OFR2 gives TiPtCuIn (F-43m) a DOS within ~0.2 eV of E<sub>F</sub> of 0.446 states/eV per atom and an avg. Fermi velocity v<sub>F</sub> of 3.076 10⁵ m/s.

evGW0@PBEsol predicts that Sc2S2Te (Immm) has a calculated E<sub>g</sub> of 2.15 eV.

r2SCAN predicts that MgCd<sub>2</sub>S<sub>2</sub>Se (I-4m2, tetragonal) ((001) in-plane biaxial strain of +2.4%) has a lowest ω<sub>opt</sub>(Γ) (< 0 if imaginary) of 48.09 cm-1, an average lattice thermal conductivity at 300 K of 7.319 W/m-K, a lattice thermal conductivity κ<sub>⊥</sub> (normal to c) at 300 K of 8.194 W/m-K and a mean κ<sub>lat</sub> of the monoisotopic crystal at T = 300 K of 7.492 W/m-K.

r2SCAN gives LaHgBiO (P4/nmm, tetragonal) a lowest ω<sub>opt</sub>(Γ) (< 0 if imaginary) of 28.28 cm-1.

vdW-DF-cx predicts that SrAu<sub>2</sub>ZnGa (I-4m2, tetragonal) has a lowest ω<sub>opt</sub>(Γ) (< 0 if imaginary) of 61.20 cm-1.

SCAN gives SrAu<sub>2</sub>Ga (R-3m, rhombohedral) a DOS within ~0.2 eV of E<sub>F</sub> of 0.365 states/eV per atom and an avg. Fermi velocity v<sub>F</sub> of 9.400 10⁵ m/s.

r2SCAN gives Li<sub>2</sub>TaNb<sub>5</sub>O<sub>16</sub> (P1, triclinic) a Nb–neighbour distance averaged over the 6 closest atoms of 2.010 Å.

HSE06 predicts that calcium metavanadate (C2/m, monoclinic) has a calculated smallest direct gap of 4.537 eV.